First-principles data

Cr₂Nb₂CN (P4mm), (110)-oriented surface, 6.4 Å film | DFT (PBE) (remark: doubtful) | density of states within about 0.2 eV of the Fermi level 0.608 states/eV per atom
In₂TeSe (R3m), two-dimensional crystal, 1 layer | PBE+D3(BJ) | hole mass (harmonic mean over directions) 0.224 m_e